Simulation summary

formula  symmetry  case  method  remark  result  experiment
SrRh$_2$As$_2$  I4/mmm  (100) surface, film thickness 8.1 Å  r²SCAN  -  density of states within about 0.2 eV of the Fermi energy 0.333 states/eV per atom  -
CaPb2SnTe4  P2/m  Al substituting for Sn, 1 in 4  r²SCAN  -  a 7.896 angstrom; length of lattice vector b 4.533 angstrom; c 7.892 angstrom; average distance from the dopant site to its 6 nearest neighbors 3.010 angstrom; ΔV$_{atom}$/V$_{atom}$ -1.474 %  -
Cu8P  I4/mmm  neutral P-on-Cu antisite (next to 10 Cu and 2 P), 27-atom cell, P-rich  GGA-PBEsol  -  ΔE$_f$ 0.13 eV  -
CoAg  P3m1  (11-20) surface, film thickness 5.4 Å  MACE-MPA-0 (machine-learned potential)  -  surface energy per unit area 1.15 J/m^2  -
In$_5$N$_2$P$_2$Sb  I-4m2  (100) surface, film thickness 5.9 Å  vdW-DF3-opt2  -  work function φ 4.60 eV  -
Ir4CoAl5  P4/mmm  Cu substituting for Co, 1 in 4  r2SCAN+rVV10  doubtful: it includes the strain energy of another functional's geometry  substitution energy E$_{sub}$ 0.83 eV  -
MnFePd$_4$Al$_8$  P2/m  -  r²SCAN  -  E$_{form}$ -0.64 eV per atom  -
NaMg$_2$AlS$_4$  I-42m  neutral antisite magnesium on the aluminum sublattice, supercell size: 64 atoms  GGA-PBEsol  -  net spin magnetization integrated over the cell 1 μB; largest atomic spin magnetic moment 0.119 μB  -
Cr$_5$Co  Cmmm  -  PBEsol+DMFT  -  computed bandgap 0.00 eV  -
GaB$_5$P$_6$  Cm  -  GGA-PBEsol  -  density of states within about 0.4 eV of the Fermi energy 0.044 states/eV per atom  -
BeZnS$_2$  P-4m2  substitutional tellurium impurity at the sulfur site, on 1 of 16 sublattice sites  r²SCAN  -  substitution energy E$_{sub}$ 1.78 eV  -
Sr$_2$Pd$_4$In$_3$Ga  P-4m2  substitutional yttrium impurity at the strontium site, on 1 of 8 sublattice sites  HSE06  doubtful: it includes the strain energy of another functional's geometry  substitution energy E$_{sub}$ 0.00 eV  -
RbMgBO$_3$  P2$_1$3  neutral missing oxygen atom, supercell size: 24 atoms  DD-RSH-CAM  -  computed largest energy gap near the Fermi level 5.675 eV; computed HOMO-LUMO energy gap ΔE$_{HL}$ 5.675 eV  -
Ga6Sn  P4/nbm  (100) surface, 8.6 Å film  HSE03  -  work function φ 4.05 eV  -
La$_6$Pd$_9$Au$_3$SiSb$_{11}$  C222  -  HSE06  -  density of states within about 0.4 eV of the Fermi energy 0.288 states/eV per atom  -
Ti$_2$Zn$_5$Sn  Pbam  substitutional zirconium impurity at the titanium site, on 1 of 8 sublattice sites  r2SCAN+rVV10  -  density of states within about 0.4 eV of the Fermi energy 0.388 states/eV per atom  -
La$_6$RhP$_2$S$_3$  C2/m  neutral missing lanthanum atom (next to 2 P, 1 Rh and 3 S), supercell size: 36 atoms  r²SCAN  -  mean outward relaxation of the nearest neighbours around the defect 0.092 angstrom; maximum atomic displacement in the host lattice 0.138 angstrom  -
Sr$_2$MgTeO$_6$  C2/m  substitutional bismuth impurity at the strontium site, on 1 of 6 sublattice sites  r²SCAN  -  a 9.810 angstrom; length of lattice vector b 5.652 angstrom; c 5.707 angstrom; average distance from the dopant site to its 12 nearest neighbors 2.842 angstrom; ΔV$_{atom}$/V$_{atom}$ 3.287 %  -
TaPtSe3Te  Cm  sheet, 2 layers  LDA  -  density of states within about 0.2 eV of the Fermi energy 0.567 states/eV per atom  -
open-framework Si (Si24)  -  substitutional magnesium atom (site 3 of 3), on 1 of 60 sublattice sites  optB86b-vdW  doubtful: the moment doesn't fit the electron count, so bands are partly filled on this k-mesh  computed largest energy gap near the Fermi level 0.271 eV; computed HOMO-LUMO energy gap ΔE$_{HL}$ 0.000 eV  undoped Si (Si24, orthorhombic, Cmcm): band gap = 1.3 eV (direct, approximate value)
Pd7AlGe2  I4/mmm  (100) surface, 6.0 Å film  r²SCAN  -  density of states within about 0.2 eV of the Fermi energy 0.385 states/eV per atom  -
RhAl$_8$  I4/mmm  -  PBEsol+DMFT  -  largest screened d-shell local moment in the paramagnetic phase 0.043 μB; max. instantaneous d moment 1.140 μB; quasiparticle mass renormalization 1.015  -
CoNi  P-6m2  (11-20) surface, film thickness 7.3 Å  LDA  -  net magnetization 1.18 Bohr magnetons per atom  -
Zr2Ir3PtSi4  P-4m2  neutral Ir vacancy (5-fold site), 40-atom cell, from the pure elements  HSE06  doubtful: it includes the strain energy of another functional's geometry  ΔE$_f$ 3.03 eV  -
MoNi3  P63/mmc  -  r²SCAN  -  a 5.030 angstrom; c 4.229 angstrom; mass per unit volume 9.750 g cm⁻³; mean distance to the closest neighbouring atom 2.512 angstrom; shortest nearest-neighbor distance 2.511 angstrom  -
CdPb3Ta4O14  R-3m  -  HSE06  -  atomic volume 13.7 Å³ per atom  -
ZrGeSiN₄  I2₁2₁2₁  neutral interstitial Li, 28-atom host supercell, chemical potentials taken from the elemental phases  HSE06  doubtful: it includes the strain energy of another functional's geometry  ΔE$_f$ 2.19 eV  -
MgPd3P  P21/m  (010) surface, 5.9 Å film  PET-MAD-S 1.6 (machine-learned potential)  -  surface energy per unit area 1.13 J/m^2  -
Ru3Ir2Co  P-3m1  -  r²SCAN  -  atomic volume 13.4 Å³ per atom  -
Sr$_2$Pt$_2$In  C2/c  -  r2SCAN+SOC  doubtful: it includes the strain energy of another functional's geometry  E$_{form}$ -0.88 eV per atom  -
HfSn$_3$S$_6$Se$_2$  C2/m  -  HSE06  -  computed largest energy gap near the Fermi level 1.184 eV; computed HOMO-LUMO energy gap ΔE$_{HL}$ 1.184 eV  -
Ag$_2$GaAl$_4$  R-3m  (11-20) surface, film thickness 7.5 Å  MS-PBEl  -  work function φ 4.19 eV  -